{"compound": "Cd2 S1 Te1", "space_group": "R3m", "system": "V_S (q = 0) defect (site 3 of 4), 48-atom cell, from the pure elements", "method": "r2SCAN meta-GGA", "formation energy [eV]": 2.97}
{"compound": "hafnium zirconium nitride Hf3Zr2N5", "space_group": "Cm", "system": "Hf_Zr (q = 0) defect (site 1 of 2), 30-atom cell, from the pure elements", "method": "PET-MAD-S 1.6 (machine-learned potential)", "formation energy [eV]": -0.15}
{"compound": "Cu2 S1 Se1 Te1 Zr1", "space_group": "P-1", "system": "Se_Cu (q = 0) defect (next to 1 Cu, 2 S, 2 Se and 2 Zr), 24-atom cell, from the pure elements", "method": "rVV10", "remark": "doubtful: it includes the strain energy of another functional's geometry", "formation energy [eV]": 1.51}
{"compound": "Mg3CdZn4S8", "space_group": "P3m1", "system": "neutral Cd-on-Zn antisite (site 4 of 4), 64-atom cell, from the pure elements", "method": "SG4", "remark": "doubtful: it includes the strain energy of another functional's geometry", "formation energy [eV]": 0.30}
{"compound": "Hg3As2Cl2", "space_group": "P-1", "system": "neutral As vacancy, 35-atom cell, from the pure elements", "method": "HSE06+D3(BJ)", "remark": "doubtful: it includes the strain energy of another functional's geometry", "formation energy [eV]": 1.49}
{"compound": "Hf4SnGe", "space_group": "P4/mcc", "system": "neutral Hf vacancy, 24-atom cell, from the pure elements", "method": "r2SCAN meta-GGA", "formation energy [eV]": 3.81}
{"compound": "Al1 In2 P1 Sb2", "space_group": "P3m1", "system": "V_P (q = 0) defect (next to 4 In), 48-atom cell, from the pure elements", "method": "DFT (PBEsol)", "remark": "doubtful", "formation energy [eV]": 1.49}
{"compound": "Zr-Ni-Zn compound ZrNi2Zn3", "space_group": "P6/mmm", "system": "Ni_Zn (q = 0) defect, 36-atom cell, from the pure elements", "method": "HSE06 hybrid DFT", "remark": "doubtful: it includes the strain energy of another functional's geometry", "formation energy [eV]": 0.31}
{"compound": "As2 Ga3 In2 P3", "space_group": "R3m", "system": "V_Ga (q = 0) defect (site 1 of 3), 40-atom cell, from the pure elements", "method": "PET-OMat-S (machine-learned potential)", "formation energy [eV]": 2.67}
{"compound": "Ge1 Mn6 N2 Zn1", "space_group": "P4/mmm", "system": "V_N (q = 0) defect, 40-atom cell, from the pure elements", "method": "SevenNet-0 (machine-learned potential)", "formation energy [eV]": 1.25}
{"compound": "Mg-Hf-Ni compound MgHfNi4", "space_group": "F-43m", "system": "Ni_Mg (q = 0) defect, 24-atom cell, from the pure elements", "method": "HSE06 hybrid DFT", "remark": "doubtful: it includes the strain energy of another functional's geometry", "formation energy [eV]": 0.03}
{"compound": "Ca-Zr-Cu compound CaZrCu2", "space_group": "P4/mmm", "system": "Cu_Zr (q = 0) defect, 32-atom cell, from the pure elements", "method": "r2SCAN meta-GGA", "formation energy [eV]": 1.04}
{"compound": "Ge3 Si1", "space_group": "Cmcm", "system": "Si_Ge (q = 0) defect (next to 4 Ge), 32-atom cell, Ge-rich", "method": "GAM", "remark": "doubtful: it includes the strain energy of another functional's geometry", "formation energy [eV]": -0.35}
{"compound": "RaGa2SiSe6", "space_group": "P1", "system": "neutral Se vacancy (site 2 of 6), 30-atom cell, from the pure elements", "method": "TM", "remark": "doubtful: it includes the strain energy of another functional's geometry", "formation energy [eV]": 2.47}
{"compound": "TiPt3Te8", "space_group": "P-3m1", "system": "neutral Te vacancy (site 1 of 4), 36-atom cell, from the pure elements", "method": "r²SCAN+D3(BJ)", "remark": "doubtful", "formation energy [eV]": 1.71}
{"compound": "CdAl2SnO6", "space_group": "P-3m1", "system": "neutral O vacancy (next to 1 Al), 30-atom cell, from the pure elements", "method": "r²SCAN+D3(BJ)", "formation energy [eV]": 2.86}
{"compound": "Ga7NP2As4", "space_group": "P1", "system": "neutral Ga vacancy (site 4 of 7), 28-atom cell, from the pure elements", "method": "r2SCAN meta-GGA", "formation energy [eV]": 3.70}
{"compound": "Pt-Pd-Cu compound PtPdCu6", "space_group": "P4/mmm", "system": "V_Pt (q = 0) defect, 32-atom cell, from the pure elements", "method": "DFT (PBEsol)", "formation energy [eV]": 1.99}
{"compound": "beryllium cadmium selenide BeCdSe2", "space_group": "P-4m2", "system": "V_Be (q = 0) defect, 32-atom cell, from the pure elements", "method": "HSE06 hybrid DFT", "remark": "doubtful: it includes the strain energy of another functional's geometry", "formation energy [eV]": 4.12}
{"compound": "Nb8AsP7", "space_group": "Amm2", "system": "neutral Nb interstitial, 32-atom cell, from the pure elements", "method": "DFT (PBEsol)", "formation energy [eV]": 6.09}
{"compound": "Au1 F12 Sb2", "space_group": "P-1", "system": "V_F (q = 0) defect (site 3 of 6), 30-atom cell, from the pure elements", "method": "rVV10", "remark": "doubtful: a missing or small moment may come from starting with too little spin, or none", "formation energy [eV]": 2.56}
{"compound": "Ti4Cu3Al", "space_group": "P4mm", "system": "neutral Cu vacancy (site 3 of 3), 32-atom cell, from the pure elements", "method": "HSE06 hybrid DFT", "remark": "doubtful: it includes the strain energy of another functional's geometry", "formation energy [eV]": 1.27}
{"compound": "CuMn4GaSe8", "space_group": "I-4m2", "system": "neutral Mn vacancy, 28-atom cell, from the pure elements", "method": "DFT (PBEsol)", "formation energy [eV]": 1.16}
{"compound": "magnesium cadmium zinc oxide Mg3CdZn3O7", "space_group": "Cm", "system": "V_O (q = 0) defect (site 1 of 7), 28-atom cell, from the pure elements", "method": "r²SCAN+rVV10", "formation energy [eV]": 3.67}